Simulation summary

At the vdW-DF-cx level, a neutral copper interstitial defect in BaAg2IrF8 [P2/m] (36-atom cell) shows a density of electronic states g(E) within roughly 0.4 eV on either side of the Fermi level of 0.458 states/eV per atom, a spin polarization around the Fermi energy of -27.52 %, a net spin magnetisation per cell of 1.936 μB and a maximum atom-resolved spin moment of 0.476 μB.

According to r2SCAN+SOC, SrPd4Si2 [P4_2/mnm] has a density of electronic states g(E) within roughly 0.4 eV on either side of the Fermi level of 0.440 states/eV per atom.

According to r²SCAN, RhAsTe [P2_1/c] has a density of electronic states g(E) within roughly 0.4 eV on either side of the Fermi level of 0.115 states/eV per atom.

According to r2SCAN+D3(BJ)-ATM, TaRe3S4Te4 [R3m] has a density of electronic states g(E) within roughly 0.4 eV on either side of the Fermi level of 0.395 states/eV per atom.

At the rVV10 level, Mo substituting for Ta in HfTaSe [P4/nmm] (1 in 8) shows a density of electronic states g(E) within roughly 0.4 eV on either side of the Fermi level of 0.559 states/eV per atom.

At the PBEsol level, neutral calcium on the lanthanum site in CaLaCo4 [F-43m] (24-atom cell) shows a density of electronic states g(E) within roughly 0.4 eV on either side of the Fermi level of 1.329 states/eV per atom, a spin polarization around the Fermi energy of -53.40 %, a net spin magnetisation per cell of 14.16 μB and a maximum atom-resolved spin moment of 1.078 μB.

According to r²SCAN, a neutral Sr vacancy in Sr2PtZn3Ga4 [P-4m2] (30-atom cell) has a density of electronic states g(E) within roughly 0.4 eV on either side of the Fermi level of 0.402 states/eV per atom.

At the r2SCAN-L level, a neutral vacant silver site in Ag4Cu [C2/m] (30-atom cell) shows a density of electronic states g(E) within roughly 0.4 eV on either side of the Fermi level of 0.277 states/eV per atom.

According to PBEsol, germanium at the carbon position (next to 1 Hf, 2 Nb and 3 Ta) in HfTa2Nb2C5 [C2/m] (1 in 15) has a density of electronic states g(E) within roughly 0.4 eV on either side of the Fermi level of 0.327 states/eV per atom.

At the PBEsol level, silicon at the antimony position in Y8Sb3Te4S [R-3m] (1 in 6) shows a density of electronic states g(E) within roughly 0.4 eV on either side of the Fermi level of 0.403 states/eV per atom.

According to BEEF-vdW, Nb5GaSn2 [C2/c] has a density of electronic states g(E) within roughly 0.4 eV on either side of the Fermi level of 0.642 states/eV per atom.

At the r2SCAN+rVV10 level, titanium at the indium position (3-fold site) in In3Se4 [R-3m] (1 in 12) shows a density of electronic states g(E) within roughly 0.4 eV on either side of the Fermi level of 0.267 states/eV per atom.

According to HSE06, neutral titanium on the bismuth site in Ti7Bi [I4/mmm] (32-atom cell) has a density of electronic states g(E) within roughly 0.4 eV on either side of the Fermi level of 0.807 states/eV per atom.

According to HSE06, a neutral vacant aluminum site (next to 6 Al, 2 Co and 6 Ru) in RuCoAl2 [Pmm2] (24-atom cell) has a density of electronic states g(E) within roughly 0.4 eV on either side of the Fermi level of 0.423 states/eV per atom.

According to WC, Ti4GaSiC2 [P-6m2] has a density of electronic states g(E) within roughly 0.4 eV on either side of the Fermi level of 0.377 states/eV per atom.

At the LDA level, a neutral oxygen interstitial defect in HfZr2Zn3 [P4/mmm] (24-atom cell) shows a density of electronic states g(E) within roughly 0.4 eV on either side of the Fermi level of 0.502 states/eV per atom.

At the LDA level, manganese at the palladium position (11-fold site) in Pd2Si [P31m] (1 in 18) shows a density of electronic states g(E) within roughly 0.4 eV on either side of the Fermi level of 0.248 states/eV per atom, a spin polarization around the Fermi energy of -25.84 %, a net spin magnetisation per cell of 3.745 μB and a maximum atom-resolved spin moment of 3.446 μB.

At the BLYP level, ScNbC2 [P63/mmc] shows a density of electronic states g(E) within roughly 0.4 eV on either side of the Fermi level of 0.273 states/eV per atom.

At the optPBE-vdW level, Ni substituting for Ir in FeIr4Co3 [C2/m] (1 in 16) shows a density of electronic states g(E) within roughly 0.4 eV on either side of the Fermi level of 1.426 states/eV per atom, a spin polarization around the Fermi energy of -3.56 %, a net spin magnetisation per cell of 18.86 μB and a maximum atom-resolved spin moment of 2.453 μB.

According to HSE06, sulfur at the tellurium position (site 1 of 3) in Hf5Te8 [C2/m] (1 in 16) has a density of electronic states g(E) within roughly 0.4 eV on either side of the Fermi level of 0.354 states/eV per atom.

At the PBEsol level, a neutral Pt vacancy in RuPt [P4/mmm] (32-atom cell) shows a density of electronic states g(E) within roughly 0.4 eV on either side of the Fermi level of 1.320 states/eV per atom.

According to HSE06, platinum at the gallium position in rock-salt GaTe (1 in 27) (remark: doubtful) has a density of electronic states g(E) within roughly 0.4 eV on either side of the Fermi level of 0.367 states/eV per atom.

At the r2SCAN+SOC level, Ag substituting for Pt in SrPtGa3 [I4mm] (1 in 5) shows a density of electronic states g(E) within roughly 0.4 eV on either side of the Fermi level of 0.390 states/eV per atom.

At the WC level, silicon at the gallium position (next to 4 Ir) in Ir2RhGa6 [P-3m1] (1 in 24) shows a density of electronic states g(E) within roughly 0.4 eV on either side of the Fermi level of 0.425 states/eV per atom.

According to r²SCAN, silver at the indium position in ZrIn6 [Fm-3m] (1 in 24) has a density of electronic states g(E) within roughly 0.4 eV on either side of the Fermi level of 0.482 states/eV per atom.

According to r2SCAN+rVV10, silver at the palladium position (site 2 of 3) in PtPd5 [P-6m2] (1 in 45) has a density of electronic states g(E) within roughly 0.4 eV on either side of the Fermi level of 1.741 states/eV per atom.

At the r²SCAN level, HfNbN2 [P-6m2] shows a density of electronic states g(E) within roughly 0.4 eV on either side of the Fermi level of 0.287 states/eV per atom.

At the vdW-DF2 level, lithium at the nickel position in ScMnNi4 [F-43m] (1 in 16) shows a density of electronic states g(E) within roughly 0.4 eV on either side of the Fermi level of 0.876 states/eV per atom, a spin polarization around the Fermi energy of -32.00 %, a net spin magnetisation per cell of 19.86 μB and a maximum atom-resolved spin moment of 3.608 μB.

According to HSE06, Ag8Zn2Ga [C2/m] has a density of electronic states g(E) within roughly 0.4 eV on either side of the Fermi level of 0.233 states/eV per atom.

At the LDA level, Te substituting for S (site 1 of 2) in Hf2TaS4Se2 [P-3m1] (6.25% Te) (remark: doubtful: the k-mesh, or the interpolation on it, may be too coarse) shows a density of electronic states g(E) within roughly 0.4 eV on either side of the Fermi level of 0.274 states/eV per atom.

At the PBEsol level, neutral copper on the iridium site in MgSc4Ir2Cu [R-3m] (32-atom cell) shows a density of electronic states g(E) within roughly 0.4 eV on either side of the Fermi level of 0.676 states/eV per atom.

According to r²SCAN, tantalum at the zirconium position in Hf6Zr2Mn [P-62m] (1 in 6) has a density of electronic states g(E) within roughly 0.4 eV on either side of the Fermi level of 1.061 states/eV per atom.